Calculations on an S vacancy with added F near the interface of amorphous HfO2 on monolayer WS2 (1.5 Å into the monolayer WS2 from interface 1) with r2SCAN+rVV10 (remark: one site in one model; a metastable level in HSE06; includes a wider rearrangement of the stack; its depth differs with its charge; the same calculation in HSE06 missed its lab check) yield a thermodynamic charge transition level ε(-1/-2) relative to the valence band maximum of monolayer WS$_2$ of 1.53 eV.